Calculated properties

Q: What does GGA-PBEsol give for Cl solute at the bcc Mo Σ13 (431)[$\bar{1}$11] STGB (number of solute atoms per unit GB area = 0.99 nm⁻²) (remark: the same calculation in r2SCAN missed its lab check)?
A: The solute segregation energy from its most stable site in bulk Mo to the most favourable segregation site (negative for exothermic segregation) is -1.50 eV.